When Ge1 Si4 Sn3 in Pm is calculated with PBE, the formation energy referenced to the Pm phases of SiGe and SiSn is -9.951 meV per atom.